{"compound": "the gas-phase dissociative ionization e⁻ + EtCpH → C5H5 (SMILES [C]1=CC=CC1) + C2H5⁺ + 2 e⁻", "system": "parent molecule: 1-ethylcyclopentadiene", "method": "PBE0-D3(BJ)//ωB97X-D3(BJ)", "thermochemical threshold energy at 0 K [eV]": 12.59}
{"compound": "zinc telluride (ZnTe)", "space_group": "F4̄3m, no. 216", "system": "Mg interstitial (Mgᵢ)", "method": "r2SCAN+rVV10 with HSE06 band edges", "remark": "a lower state may be missing; the guest may have taken a host atom's site", "lowest stable charge [e]": 0.00}
{"compound": "F-43m InP host with magnesium incorporated at 1.56% of the indium lattice positions (3.1×10²⁰ cm⁻³)", "system": "periodic array of neutral dopants, at the undoped r2SCAN+rVV10 lattice, no spin-orbit coupling", "method": "r²SCAN", "remark": "the same calculation in HSE06 missed its lab check", "rise of the absorption edge [eV]": 0.229, "optical effective mass of the holes [m_e]": 0.510, "unscreened plasma energy [eV]": 0.911}
{"compound": "Br in place of one Ni atom in the top plane of the ferromagnetic Ni(111) surface", "system": "Br relaxes off the site", "method": "rev-vdW-DF2", "height of Br above the clean surface's top atoms [Å]": 1.63, "displacement of Br from the lattice site [Å]": 1.90, "distance from Br to the nearest Ni [Å]": 2.36, "Bader charge of Br [e]": -0.35, "change in the slab's magnetic moment [μB]": -0.5, "largest displacement of a host atom [Å]": 0.04}
{"compound": "chromium tetraboride (CrB₄)", "space_group": "Immm, no. 71", "system": "r2SCAN structure, axes a < b < c", "method": "HSE06", "remark": "the lattice has imaginary phonons at 295 K in one or more functionals", "product ρλ of resistivity and mean free path (constant mean free path, along a) [×10⁻¹⁶ Ω m²]": 164, "product ρλ of resistivity and mean free path (constant mean free path, along b) [×10⁻¹⁶ Ω m²]": 38.2, "product ρλ of resistivity and mean free path (constant mean free path, along c) [×10⁻¹⁶ Ω m²]": 41.7, "product ρλ of resistivity and mean free path (constant mean free path, from the conductivity's mean over directions) [×10⁻¹⁶ Ω m²]": 53.3}
{"compound": "Rh", "space_group": "Fm-3m", "system": "Co on Rh's site next to a vacancy of Rh, in the lowest form on its migration path", "method": "r²SCAN", "local moment on the solute [μB]": 2.2, "change in the total moment from the defect [μB]": 3.8}
{"compound": "gas-phase ion-pair formation e⁻ + Mo(iPrCp)2H2 → Mo(iPrCp)2H⁺ (rearranged) + H⁻ + e⁻", "method": "B2GP-PLYP-D3(BJ)//ωB97X-D3(BJ)", "remark": "not checked against measurements; a ground state's spin is unsure", "thermochemical threshold energy at 0 K [eV]": 8.00}
{"compound": "wurtzite zinc monoxide", "space_group": "P6₃mc, no. 186", "system": "Si–vacancy complex (Si_Zn–V_Zn), in its lowest form at each charge", "method": "HSEsol", "remark": "its two charges lie on unlike sites or axes; one charge would lose its carrier to a band; not checked against measurements", "transition level above valence band (+2/+1) [eV]": -0.03, "pressure coefficient of the transition level's height above the valence band (+2/+1) [meV/GPa]": -20, "pressure coefficient of the transition level's depth below the conduction band (+2/+1) [meV/GPa]": 34}
{"compound": "wurtzite-type Al₀.₆₇Sc₀.₃₃N(0001) capacitor with Ta-terminated TaN(111) electrodes at zero bias", "system": "8 cation planes thick, ordered alloy with zigzag chains of the rarer cation, rock-salt TaN strained to fit the film, abrupt single-domain model", "method": "PBEsol on r2SCAN+rVV10 geometries", "remark": "the same calculation in r2SCAN+rVV10 missed its lab check; the electrode is strained by up to 5.4%; a band edge is near the Fermi level in r2SCAN+rVV10, so carriers may spill into the film; includes any change in the interface's bonding", "change in the electron barrier on polarization switching (pointing away from the electrode minus toward it) [eV]": 0.66}
{"compound": "Ga(acac)3 adsorbed on α-cristobalite SiO2(101) with 4.9 single silanols per nm²", "system": "coverage 0.61 per nm², intact", "method": "rev-vdW-DF2//r2SCAN+rVV10", "remark": "the same calculation in r2SCAN+rVV10 missed its lab check", "adsorption energy (negative if bound) [eV]": -1.25}
{"compound": "the gas-phase dissociation NHBr⁺ → NBr + H⁺", "method": "ωB97M-V//ωB97X-D3(BJ)", "remark": "not checked against measurements; a ground state's spin is unsure", "dissociation energy at 0 K [eV]": 6.73}
{"compound": "Σ51 (551)[1-10] symmetric tilt grain boundary in rock-salt MgO", "method": "GGA-PBEsol", "remark": "not checked against measurements; a lower structure may exist", "grain boundary energy [J/m²]": 1.800}
{"compound": "gaseous OsO4", "system": "name: osmium tetroxide", "method": "ωB97M-V//ωB97X-D3(BJ)", "remark": "may be wrong, to judge by measurements", "vertical ionization energy [eV]": 12.74}
{"compound": "butanal adsorbed on Si(100)-(2×1), with one OH and one H on each dimer, and every OH on the same side of the row", "system": "coverage 0.85 per nm², intact", "method": "rev-vdW-DF2//r2SCAN+rVV10", "remark": "not checked against measurements; at best metastable, as a reacted form is lower in r2SCAN+rVV10", "adsorption energy (negative if bound) [eV]": -0.64}
{"compound": "gaseous NiBr2⁺", "system": "doublet, rearranged, cation of: nickel dibromide", "method": "ωB97X-D3(BJ)", "remark": "a ground state's spin is unsure", "zero-point energy [eV]": 0.043}
{"compound": "TlMo6S8", "space_group": "R-3", "system": "r2SCAN structure", "method": "LAK + Boltzmann transport with a constant mean free path", "remark": "the same calculation in r2SCAN missed its lab check", "apparent carrier density from the size of the mean Hall coefficient at 295 K [×10²² cm⁻³]": 0.862, "Hall mobility at 295 K per nm of mean free path [cm²/(V s)]": 1.82}
{"compound": "an isolated pair of neutral Co and Zr atoms", "system": "lowest electronic state found, relative to the separate atoms", "method": "scalar-relativistic Hartree-Fock", "remark": "not checked against measurements", "interaction energy (1.2 Å apart) [eV]": 39.68, "interaction energy (1.3 Å apart) [eV]": 25.71, "interaction energy (1.4 Å apart) [eV]": 17.50, "interaction energy (1.5 Å apart) [eV]": 12.66, "interaction energy (1.6 Å apart) [eV]": 9.617, "interaction energy (1.8 Å apart) [eV]": 5.336}
{"compound": "adsorbed CH₃NH on silicon-terminated MoSi₂(101̄1) (hexagonal polymorph)", "method": "RPBE//rev-vdW-DF2", "remark": "the same calculation in rev-vdW-DF2 missed its lab check", "formation energy (against CH4(g), NH3(g) and H2(g)) [eV]": 0.51}
{"compound": "zinc-blende SiGe", "space_group": "F-43m", "system": "P on Si's site next to interstitial H, an ordered alloy, charge +1, spin 1/2, about C3v symmetry, nucleus: Si with 4 Ge at 2.39 to 2.40 Å, 5.79 Å from the atom with the most spin, mean of 3 alike", "method": "DD-PBE0 on HSE06 geometries", "remark": "this charge is never the stable one; the isotropic part lacks core polarization", "isotropic ²⁹Si hyperfine coupling a [MHz]": -23.2, "axial ²⁹Si hyperfine coupling b (A∥ = a + 2b) [MHz]": -2.25}
{"compound": "gas-phase protolysis Ni(acac)2 + N2H4 → Ni(NH2NH)(acac) + Hacac", "system": "Hacac: acetylacetone (enol), acac: acetylacetonate", "method": "collision-limit rate theory on ωB97M-V//ωB97X-D3(BJ) (ωB97X-V for some structures)", "remark": "this method missed its lab check on rates; no saddle was found, and the real rate may be far lower; a ground state's spin is unsure; needs a change of spin, so may be far slower", "log10 of an upper bound on the rate constant in cm³ molecule⁻¹ s⁻¹ (100 °C, triplet path, high-pressure limit)": -20.4, "log10 of an upper bound on the rate constant in cm³ molecule⁻¹ s⁻¹ (200 °C, triplet path, high-pressure limit)": -18.0, "log10 of an upper bound on the rate constant in cm³ molecule⁻¹ s⁻¹ (300 °C, triplet path, high-pressure limit)": -16.4, "log10 of an upper bound on the rate constant in cm³ molecule⁻¹ s⁻¹ (400 °C, triplet path, high-pressure limit)": -15.3}
{"compound": "gas-phase dissociative electron attachment e⁻ + SnHMe3 → SnHMe2 + CH3⁻", "method": "CCSD(T)//ωB97X-D3(BJ)", "remark": "not checked against measurements", "thermochemical threshold energy at 0 K [eV]": 2.93}
{"compound": "gas-phase protonolysis TS for TiF₄ + HI → TiF₃I + HF", "system": "singlet path", "method": "ωB97X-D3(BJ)", "H-F distance (forming bond) [Å]": 1.22, "H-F Mayer bond order (forming bond)": 0.35}
{"compound": "a-InGaZnO₄ cooled at a rate of 270 × 10¹² K/s", "system": "Zn atom (bonded to 4 O; 3.74 Å from the defect) at an O vacancy (charge 0; the missing O was bonded to 1 In and 2 Zn; nearest metals Zn at 1.4 Å, In at 1.7 Å, Zn at 1.8 Å, In at 3.2 Å and Zn at 3.5 Å)", "method": "r²SCAN", "remark": "such values missed their lab check; a learned potential made the glass; the structure isn't a minimum in HSE06", "quadrupole coupling C_Q of ⁶⁷Zn [MHz]": 21.9, "field-gradient asymmetry η": 0.37}
{"compound": "corundum (aluminum(III) oxide)", "system": "Cl–vacancy complex (Cl_O–V_Al), charge -2", "method": "r²SCAN", "remark": "such values missed their lab check", "initial-state O 1s binding-energy shift from the perfect crystal (one atom 3.1 Å from the defect's centre, the lower in value of 2 sorts there) [eV]": -0.65, "initial-state O 1s binding-energy shift from the perfect crystal (one atom 3.1 Å from the defect's centre, the higher in value of 2 sorts there) [eV]": -0.59}